DFT results

Q: What does DFT (r2SCAN) give for ordered Hf0.5Zr1.5Sb in P-4m2?
A: The density is 8.57 g/cm³, the cohesive energy is 5.44 eV/atom and the states at Fermi level is 0.593 per eV per atom.